Simulation summary

## Nb4Zn3 (space group P6/mmm, #191)
DFT (PBEsol) results
volume: 15.7 Å³/atom

## RbAuF6 (space group R-3m)
DFT (PBEsol) results
remark: doubtful: two programs disagree under PBEsol
hole mass (harmonic mean over directions): 4.044 m_e

## Ag15Cl3P4S16 (space group I-43d, #220), ε_biax = -1.5% in the (110) plane
DFT (PBEsol) results
remark: without LO-TO splitting
highest zone-center phonon frequency: 536 cm-1

## FGaN (space group C2/m, #12)
rVV10 results
formation energy: -1.15 eV/atom

## Mn3Pt7 (space group C2/m), -3% uniaxial strain along [010]
DFT (r2SCAN) results
lattice constant a: 14.39 Å
lattice constant b: 3.811 Å
lattice constant c: 5.577 Å
density: 17.00 g/cm³
mean distance to the nearest neighbour: 2.709 Å
shortest distance from Pt to its first shell of neighbours: 2.692 Å

## Ga3Se2S (space group P3m1), at 8 GPa
rev-vdW-DF2 results
volume: 20.3 Å³/atom

## Co2Ge3Si (space group Aem2, #39)
DFT (r2SCAN) results
density of states within about 0.4 eV of the Fermi level: 0.356 states/eV per atom

## Fe5Ni6Pd (space group Cmmm, #65), -4.5% strain along [100], no Poisson relaxation
DFT (PBEsol) results
density of states within about 0.4 eV of the Fermi level: 0.914 states/eV per atom
spin polarisation near the Fermi level: -30.89 %
largest spin moment on one atom: 2.603 μB
energy relative to the unstrained cell: 21.05 meV/atom
uniaxial stress, positive in tension: -13.06 GPa

## AgCuMgZn6 (space group Cm, #8), ε_biax = +1.5% in the (010) plane
SevenNet-l3i5 (machine-learned potential) results
volume: 15.4 Å³/atom

## WTaCo8Al2 (space group P3m1)
DFT (LDA) results
remark: doubtful: it includes the strain energy of another functional's geometry
formation energy: -0.24 eV/atom

## Fe2PdTi3 (space group P4/mmm, #123)
EAM (force field) results
shear modulus (Hill average): 38.72 GPa
Young's modulus (Hill average): 106.1 GPa
elastic constant C11: 165.4 GPa
elastic constant C12: 116.7 GPa
elastic constant C13: 131.8 GPa
elastic constant C33: 140.2 GPa

## CdCs4Ge2Zn (space group C2/m, #12)
DFT (r2SCAN) results
mean distance from the Ge site to its 2 nearest neighbours: 2.500 Å

## Hf2S3Te (space group C2/m), -1% uniaxial strain along [010]
HSE06+D3(BJ) results
calculated band gap: 0.32 eV

## AuCuIn2Ni2 (space group P-6m2, #187)
PET-OMat-S (machine-learned potential) results
remark: without LO-TO splitting
highest zone-center phonon frequency: 209 cm-1

## Pb2Sc2O5 (space group P4/mmm)
MN12-SX results
calculated band gap: 1.83 eV

## Cu2GeP4Pb (space group I-4, #82)
DFT (PBEsol) results
formation energy: 0.05 eV/atom